With DFT (r2SCAN), we obtain for Mg₁₃Pt₂ (space group P1̄) a formation energy of -0.29 eV per atom.
With r2SCAN+U+rVV10, we obtain for V₃TeI₄Br₃ (space group P1) a formation energy of -0.69 eV per atom.
With DFT (r2SCAN), we obtain for Mn₂FeSn (space group Imm2) a formation energy of 0.01 eV per atom.
Calculations on TbAuIn (space group P-62m) with DFT (r2SCAN) yield a formation energy of -0.88 eV per atom.
With DFT (r2SCAN), we obtain for Pd₄Pt₅Zn₄ (space group I4/m) a formation energy of -0.42 eV per atom.
Calculations on RbK₃Au₂As₂ (space group Pm) with r2SCAN+rVV10 yield a formation energy of -0.59 eV per atom.
Calculations on MgCoPdO₄ (space group Imma) with r2SCAN+U yield a formation energy of -1.50 eV per atom.
Calculations on RhIrSn₄ (space group P4/mmm) with DFT (r2SCAN) yield a formation energy of -0.35 eV per atom.
With DFT (r2SCAN), we obtain for Ni₅In (space group Cmmm) a formation energy of 0.00 eV per atom.
Calculations on KNiIO₆ (space group P312) with DFT (r2SCAN) yield a formation energy of -0.86 eV per atom.
Calculations on LiBiInO₄ (space group Imma) with DFT (r2SCAN) yield a formation energy of -1.49 eV per atom.
Calculations on Ba2MgCu3Sb4 (space group P-4m2) with r2SCAN+rVV10 yield a formation energy of -0.64 eV per atom.
Calculations on Y₃RuSi₂ (space group Pnma) with DFT (r2SCAN) yield a formation energy of -0.75 eV per atom.
Calculations on Rb2Y2BiO6 (space group C2/m) with DFT (r2SCAN) yield a formation energy of -2.44 eV per atom.
With DFT (r2SCAN), we obtain for Mg₄Ag₂Ga (space group R3̄m) a formation energy of -0.11 eV per atom.
Calculations on RbPuIrO₆ (space group C2/m) with r2SCAN+U yield a formation energy of -1.87 eV per atom.